crystal; case; theory; remark; result
interstitial F in amorphous In-Ga oxide (In:Ga = 3:1); at a site where it rests at charge -1 as a fluoride ion, with F bonded to In at 2.07 Å, In at 2.08 Å, Fermi level at the conduction band minimum, against ½F2; HSE06 (relaxed in HSE06); "a learned potential made the glass; not checked against measurements; one site in one model"; formation energy (charge -1) -2.76 eV
gaseous W(tBu)Cl5; -; PBE0-D3(BJ); -; "W-C distance (centre to ligand) 2.220 Å; shortest W-Cl distance (centre to ligand) 2.264 Å; longest W-Cl distance (centre to ligand) 2.351 Å; intrinsic atomic orbital charge on the central W 1.34 e; Bader charge on the central W 2.42 e"
α-cristobalite SiO₂(101) surface with 4.9 single silanol groups per nm²; "C atom (bonded to 3 H and C; 2.3 Å above the adsorbate-free surface's top heavy atom) of intact adsorbed GaEt3, coverage 0.61 per nm²"; HSE06 ΔSCF on r2SCAN+rVV10 geometries; not checked against measurements; core-level C 1s binding-energy shift (relative to C bonded to 3 H and C in gaseous GaEt3) -0.32 eV
F at the Σ3 (112)[1-10] symmetric tilt grain boundary in fcc Rh; one solute atom per 0.71 nm²; r²SCAN; not checked against measurements; free-surface segregation energy from a substitutional site in bulk Rh (negative if bound) (solute left where the cleavage finds it) -2.69 eV